Simulation summary

compound, symmetry, case, functional, remark, "transverse orbital magnetoresistance Δρ/ρ (averaged over three axes, with field times mean free path at 100 T nm) [%]", "transverse orbital magnetoresistance Δρ/ρ (averaged over three axes, with field times mean free path at 1000 T nm) [%]", "longitudinal orbital magnetoresistance Δρ/ρ (averaged over three axes, with field times mean free path at 100 T nm) [%]", "longitudinal orbital magnetoresistance Δρ/ρ (averaged over three axes, with field times mean free path at 1000 T nm) [%]"
Pd3Tl2Se2, R-3m, r2SCAN structure, LAK + Boltzmann transport with a constant mean free path, not checked against measurements, 3.0, 75, 1.4, 27
CaCuBi, P63/mmc, r2SCAN structure, PBEsol + Boltzmann transport with a constant mean free path, "not checked against measurements; without dispersion, so weakly bound layers or chains may lie too far apart; its Fermi surface is small, so slight doping could change this greatly; it has a gap, or nearly one, in some functional, so may be no metal", 3.7, 160, 0.67, 10